According to hybrid DFT (HSE06), GaPt2Ca2 [#71] (cell parameters taken from Ca2Pt2Sn) (remark: without LO-TO splitting) has a top zone-centre optical mode of 198 cm⁻¹.
At the DFT-PBEsol level, InRbCs2F4 [#10] (remark: without LO-TO splitting) shows a top zone-centre optical mode of 227 cm⁻¹.
At the HSE06+D3 level, Li2H6PtO6 [P-3] (-2.25% biaxial strain in the (0001) plane) (remark: without LO-TO splitting) shows a top zone-centre optical mode of 3685 cm⁻¹.
According to DFT (r2SCAN), AuSr2As [#160] (remark: without LO-TO splitting) has a top zone-centre optical mode of 157 cm⁻¹.